Y₃CuIn₅ (P6̄2m, No. 189) by r2SCAN meta-GGA -> avg. Bader charge (Y) 1.56 e, avg. Bader charge (Cu) -0.79 e, avg. Bader charge (In) -0.78 e
Sr6Mg5In (Cmmm) by r2SCAN meta-GGA -> ε2^inter(0.5 eV) 64, ε2^inter(0.75 eV) 25, ε2^inter(1 eV) 14, ε2^inter(1.25 eV) 13, ε2^inter(1.5 eV) 12, ε2^inter(2 eV) 13
Hg₆As₂ICl₂ (P1̄, No. 2) by r2SCAN+rVV10 -> calculated energy gap 0.00 eV
KCoRuCl₆ (C2, No. 5) by r2SCAN+U+rVV10 -> electron DOS mass mde 13 m0, conduction band effective density of states Nc at room temperature 1.1e+21 cm⁻³, energy separation to the next conduction band of the same spin 1.29 eV, mh* 10 m0, effective hole mass for density of states calculations 7.6 m0, effective density of states for holes at room temperature 5.3e+20 cm⁻³
Au₂SbF₈ (C2/m, No. 12) by r2SCAN+rVV10 -> avg. Bader charge (Au) 0.89 e, avg. Bader charge (Sb) 3.41 e, avg. Bader charge (F) -0.65 e
Mg₆ZnMnO₈ (P4/mmm, No. 123) by r2SCAN+U -> separation of the two highest valence bands in the VBM spin channel 0.13 eV
Fr3CuF6 (P-1) by r2SCAN meta-GGA -> energy above the ground-state hull 0.0 meV per atom, crystallographic density Dx 6.53 g/cm^3, ΔHf (incl. SOC) -2.498 eV atom⁻¹
KUVCl6 (P-31c) by r2SCAN+U+rVV10 shifted to the HSE06 gap -> RI (long-wavelength limit) 1.70, electronic contribution to the dielectric constant 2.90, RI at 589 nm 1.74, double refraction at long wavelengths 0.045, birefringence value (Δn) at λ = 589 nm 0.056, Abbe coefficient 25
Ti₅CoSn₃ (P6₃/mcm, No. 193) by r2SCAN meta-GGA -> average atomic basin volume of titanium from Bader analysis 12.0 Å³, average atomic basin volume of cobalt from Bader analysis 17.6 Å³, average atomic basin volume of tin from Bader analysis 27.2 Å³
Mo2Rh5Pt5 (C2/m) by r2SCAN meta-GGA -> enthalpy of formation -0.25 eV atom⁻¹
BaSrPd10 (Pmmm) by r2SCAN meta-GGA -> EFG tensor eigenvalue Vzz for Ba 6.64 ×10²¹ V/m², quadrupole asymmetry parameter for barium 0.02, unsigned quadrupole coupling constant (QCC) of Ba 37.9 MHz, highest-frequency Ba NQR line 19.0 MHz, EFG tensor eigenvalue Vzz for Sr 5.20 ×10²¹ V/m², quadrupole asymmetry parameter for strontium 0.02
SrLa3Al2 (Pmc21) by r2SCAN meta-GGA -> EFG tensor eigenvalue Vzz for Sr 3.31 ×10²¹ V/m², quadrupole asymmetry parameter for strontium 0.27, unsigned quadrupole coupling constant (QCC) of Sr 24.4 MHz, highest-frequency Sr NQR line 4.04 MHz
C22H23ClN2O3 (P1) by r2SCAN+rVV10 -> elastic stiffness C44 11.1 GPa, elastic stiffness C55 7.3 GPa, elastic stiffness C66 4.4 GPa, elastic stiffness C14 -1.1 GPa, elastic stiffness C15 0.8 GPa, elastic stiffness C16 0.0 GPa
Na₃Ba₂EuBiSb₂ (Amm2, No. 38) by r2SCAN+rVV10 -> bismuth 6s band centre (filled states only, valence band top at zero) -10.54 eV, Bi 6p PDOS per atom integrated over occupied states 4.6, bismuth 6p band centre (filled states only, valence band top at zero) -1.96 eV, Sb 5s PDOS per atom integrated over occupied states 1.7, antimony 5s band centre (filled states only, valence band top at zero) -8.75 eV, Sb 5p PDOS per atom integrated over occupied states 4.6
IrIn₆Sb₂ (P6̄2m, No. 189) by r2SCAN+rVV10 -> worst-axis resistivity scaling figure of merit ρ0 × λ 20.5 ×10⁻¹⁶ Ω m²
Sr₂ScPd₃Sb₄ (P4̄m2, No. 115) by r2SCAN meta-GGA -> reflectance (λ = 450 nm) 40 %, reflectance (λ = 550 nm) 39 %, reflectance (λ = 633 nm) 34 %, reflectance (λ = 650 nm) 33 %